With ωB97X-D3(BJ), we obtain for gaseous SeH(NEt2)⁺ (doublet, cation of: (diethylamido)hydridoselenium) (remark: the ion is at best metastable) a distance from central Se to ligand H of 1.471 Å, a r(Se-N) of 1.780 Å and a θ(H–Se–N) of 94 degrees.